Computed values

## hydroxylated monoclinic HfO2(-111), with 2.3 terminal OH and 2.3 bridging OH per nm², surface Hf atom (bonded to 6 O, and to O of the adsorbate; 1.8 Å below the adsorbate-free surface's top heavy atom; one of 2 alike) beside reacted HCOOH (split into CHO2 (on Hf) and H (on O)), coverage 0.76 per nm²
r2SCAN ΔSCF on r2SCAN+rVV10 geometries results
remark: its lab check passed, but had no case like this; other products may be lower; less sure for a transition metal in a compound
ΔBE(Hf 4f7/2) vs. the substrate peak: 0.16 eV
initial-state Hf 4f7/2 chemical shift referenced to the substrate signal: 0.07 eV
relaxation contribution to the Hf 4f7/2 chemical shift with respect to the substrate peak: 0.09 eV

## gas-phase DEA reaction MoH₂F₃ + e⁻ → MoHF₃⁻ + H
PBE0-D3(BJ)//ωB97X-D3(BJ) results
remark: not checked against measurements
thermodynamic energy threshold E_thr at 0 K: 0.27 eV

## reaction of [Co(H₂O)₆]²⁺ with C₇H₆N₂ in water to give [Co(C₇H₆N₂)(H₂O)₅]²⁺ and H₂O, ligand, in any protonation state: benzimidazole
LC-ωPBE-D3(BJ)/SMD//B3LYP-D4 with no outer waters results
remark: the same calculation in ωB97M-V/SMD missed its lab check; the method's mean absolute error on like measurements is 8.8 log units
log stability constant (log₁₀ K) at 25 °C: 3.1

## half-Heusler HfRuSb
RPBE + Boltzmann transport with electron-phonon scattering results
remark: the same calculation in r2SCAN missed its lab check
phonon-limited electrical resistivity at 295 K: 53.3 uOhm cm
electron mean free path λ at 295 K, from the ρλ product and the phonon-limited resistivity: 2.02 nm

## orthorhombic titanium monosilicide [Pnma, #62], interstitial B (Bᵢ) diffusion, at the highest-energy transition state for diffusion along [010], B coordinated by 2 Ti and 2 Si
r2SCAN results
Bader charge on B: -1.65 e
boron atomic volume V from Bader partitioning: 13.0 Å^3

## gas-phase dissociative ionization e⁻ + AsH2(SiMe3) → AsH2⁺ + SiMe3 + 2 e⁻
ωB97M-V//ωB97X-D3(BJ) results
remark: not checked against measurements
thermodynamic energy threshold E_thr at 0 K: 12.30 eV

## fcc Cu symmetric tilt Σ5 (210)/[001] GB with Ti solute, Cu-site substitution at the loosest site, GB area per solute 0.86 nm²
r2SCAN results
remark: this method missed its lab check
segregation energy relative to a substitutional site in bulk Cu (negative = favorable segregation): -0.36 eV

## amorphous In-Ga-Zn oxide (In:Ga:Zn = 1:1:2), hydroxyl's O at interstitial H (charge +1)
r2SCAN with a full core hole results
remark: such values missed their lab check; a learned potential made the glass; some sites include a lasting rearrangement of the glass
E_centroid (O K-edge XAS, 528–548 eV, 1 eV broadening, calibrated to expt. ZnO peak, avg. of the 4 sites bonded to 2 In + 1 Zn): 539.13 eV
E_centroid (O K-edge XAS, 528–548 eV, 1 eV broadening, calibrated to expt. ZnO peak, avg. of the 3 sites bonded to 1 In + 2 Zn): 539.28 eV
site-averaged O K-edge onset shift ΔE_onset (16 sites, relative to the same atom in the defect-free cell): 1.87 eV
lowest value over 16 sites of the oxygen K-edge X-ray absorption onset shift, referenced to the same atom without the defect: 1.46 eV
change in onset energy of an atom's O K-edge absorption on introducing the defect, highest of 16 sites: 2.24 eV
1σ scatter of the energy shift of the O K-edge XAS onset over 16 sites: 0.26 eV